Simulation summary

BEEF-vdW on rev-vdW-DF2 geometries predicts that an ordered monolayer of the amine C8H19N (R-NH2 → RNH2*, R = octyl) on bare Ni(111) substrate (molecular coverage 3.85 nm⁻², 1 per periodic cell) (remark: not checked against measurements; uncertain by about 0.2 μB) has a ΔM_spin of the FM slab upon adsorption of -0.2 μB per molecule.